As measured, undoped LiTaO3 (R3c) has a band gap of 4.7 eV. Calculations on the N<sub>O</sub> defect (site 2 of 3) in lithium metatantalate (space group P-1) (1/18 substitution) with DFT-HSE06 yield a calculated widest band gap in the vicinity of the Fermi level of 2.836 eV, a calculated energy gap between occupied and unoccupied states of 2.413 eV, a net magnetic moment of the simulation cell (spin only) of 1 μ_B and a largest atomic spin magnetic moment of 0.667 μ_B.
Calculations on the AlBaSiF (100) surface (space group P4/nmm) (16.8 Å thick layer) with DFT-r2SCAN yield a γ<sub>surf</sub> of 0.74 J m-2.